Simulation summary

TiSi2 in Fddd, no. 70, freestanding [010]-oriented nanowire, 0.95 nm in diameter,, a < b < c setting, 42 atoms per wire unit cell, composition Ti14Si28
functional: r²SCAN
remark: partly reconstructed from the ideal cut
mean change in bond length on relaxing from the ideal cut: -1.1 %
largest distance between nuclei across the wire: 9.0 Å

NiAl in Pm-3m, no. 221, freestanding [111]-oriented nanowire, 1.27 nm in diameter,, 54 atoms per unit cell, composition Al27Ni27
functional: r²SCAN
mean change in bond length on relaxing from the ideal cut: -0.9 %
largest distance between nuclei across the wire: 11.5 Å